Computed values

With HSE06 hybrid DFT, we obtain for SiS2 (P-31c) a calculated band-gap energy of 2.28 eV.
With r2SCANh, we obtain for Ca4Al2Sb2Se3 (R-3m) a calculated band-gap energy of 1.29 eV.
With r2SCAN meta-GGA, we obtain for NiHf11O24 (P-1, #2) (no spin) a ΔHf of -3.51 eV per atom.
With r2SCAN meta-GGA, we obtain for CsLuSc2Zr2N6 (P6_3/mmc, #194) a B0 of 159 GPa.